Within PBEsol, ordered Zr2In0.5Ga0.5 [I422] is found to have a bulk resistivity at room temperature of 42.5 μΩ·cm.
the Ru-Rh-Al compound RuRh2Al3 [P4/mmm] was studied in PBEsol, where its bulk resistivity at room temperature equals 5.2 μΩ·cm.
Within r²SCAN, the La-Au-Ag compound LaAu4Ag2 [I4/mmm] is found to have a bulk resistivity at room temperature of 26.5 μΩ·cm.
the Ti-Al compound Ti3Al5 [P4/mmm] was studied in PBEsol, where its bulk resistivity at room temperature equals 36.1 μΩ·cm.
AlNb2B6 (aluminum niobium boride) [P6/mmm] was studied in PBEsol, where its bulk resistivity at room temperature equals 14.5 μΩ·cm.
Within PBEsol, the La-Rh-Ga compound LaRhGa [Amm2] is found to have a bulk resistivity at room temperature of 49.4 μΩ·cm.
the Sc-Pd-Ga compound ScPd2Ga [P6_3/mmc] was studied in PBEsol, where its bulk resistivity at room temperature equals 22.9 μΩ·cm.
Ta2Zr3VN6 (tantalum zirconium vanadium nitride) [P-6m2] was studied in r²SCAN, where its bulk resistivity at room temperature equals 86.2 μΩ·cm.